First-principles data

RPBE ΔSCF on r²SCAN+rVV10 geometries run on bare Ir(111) surface, surface Ir atom (bonded to 9 Ir, and to Ru of the adsorbate; level with the adsorbate-free surface's top heavy atom; one of 3 alike) beside intact adsorbed RuCp2, adsorption density 0.98 nm⁻² (remark: its lab check passed, but had no case like this; partly dissociated, with a bond stretched by over 18%; at best metastable, as a reacted form is lower) finished: core-level Ir 4f7/2 binding energy (from the Fermi level, calibrated to one measured line) = 60.48 eV, core-level Ir 4f7/2 binding-energy shift (relative to the substrate's own line) = -0.33 eV